compound & symmetry & system & theory & result \\
\hline
rhombohedral N$_{5}$Nb$_{4}$Ta & R$\bar{3}$m, rhombohedral & - & PBEsol & atomic volume 10.5 Å³/atom \\
indium(II) sulfide (InS) & - & 2D slab & HSE06@PBE & calculated minimum direct band gap 2.547 eV \\